{"formula": "MgZnO2, Pmc2₁ phase, with 6.25% of Mg replaced by Ga (1.3 × 10^21 cm^-3)", "case": "ordered alloy, periodic array of neutral dopants, at the undoped r2SCAN lattice", "xc": "r2SCAN", "remark": "not checked against measurements", "(EF − E_CBM)_SOC − (EF − E_CBM)_noSOC for the rigid-band pristine host with the same number of electrons [eV]": 0.000}
{"formula": "calcium-doped InAs (F-43m) with a dopant concentration of 2.8×10²⁰ atoms/cm³ (1.56% of the indium replaced)", "case": "periodic array of neutral dopants, at the undoped r2SCAN+rVV10 lattice", "xc": "r2SCAN", "remark": "not checked against measurements", "Δ(EV − EF) due to SOC for the undoped host with rigid bands at the same hole concentration p [eV]": 0.083}
{"formula": "Zn2SnO4 (P4122) doped with 1.5×10^21 cm^-3 F on O sites (3.12% substitution)", "case": "periodic array of neutral dopants, site beside 3 Zn and 1 Sn, at the undoped r2SCAN lattice, site symmetry 1", "xc": "r2SCAN", "remark": "not checked against measurements; another form is close in energy, and other methods may prefer it", "(EF − E_CBM)_SOC − (EF − E_CBM)_noSOC for the rigid-band pristine host with the same number of electrons [eV]": 0.000}
{"formula": "Be-doped 4H-SiC (P6₃mc, 1.3×10²¹ cm⁻³, 2.78% of Si sites substituted)", "case": "periodic array of neutral dopants, site beside 4 C (hexagonal), at the undoped r2SCAN lattice, site symmetry 3m", "xc": "r2SCAN", "remark": "not checked against measurements; another form is close in energy, and other methods may prefer it", "Δ(EV − EF) due to SOC for the undoped host with rigid bands at the same hole concentration p [eV]": 0.004}
{"formula": "3C-SiC (F-43m) with S on 1.56% of the Si sites (7.6×10²⁰ cm⁻³)", "case": "periodic array of neutral dopants, at the undoped r2SCAN lattice, site symmetry -43m", "xc": "r2SCAN", "remark": "not checked against measurements; another form is close in energy, and other methods may prefer it", "(EF − E_CBM)_SOC − (EF − E_CBM)_noSOC for the rigid-band pristine host with the same number of electrons [eV]": 0.000}
{"formula": "Mo_Zn-doped Zn2SnO4 (P4122) at 3.12% Zn-site occupancy, 7.7×10²⁰ cm⁻³", "case": "periodic array of neutral dopants, site beside 6 O, at the undoped r2SCAN lattice", "xc": "r2SCAN", "remark": "not checked against measurements", "(EF − E_CBM)_SOC − (EF − E_CBM)_noSOC for the rigid-band pristine host with the same number of electrons [eV]": 0.000}
{"formula": "sodium-doped CdTe (F-43m) with a dopant concentration of 9.0×10²⁰ atoms/cm³ (6.25% of the cadmium replaced)", "case": "periodic array of neutral dopants, at the undoped r2SCAN+rVV10 lattice", "xc": "r2SCAN", "remark": "not checked against measurements", "Δ(EV − EF) due to SOC for the undoped host with rigid bands at the same hole concentration p [eV]": 0.146}
{"formula": "V-substituted 2H-WSe2 (P63/mmc, 4.17% of W replaced, N_V = 6.7×10²⁰ cm⁻³)", "case": "bulk layered crystal, periodic array of neutral dopants, at the undoped r2SCAN+rVV10 lattice", "xc": "r2SCAN on r2SCAN+rVV10 geometries", "remark": "not checked against measurements", "Δ(EV − EF) due to SOC for the undoped host with rigid bands at the same hole concentration p [eV]": -0.056}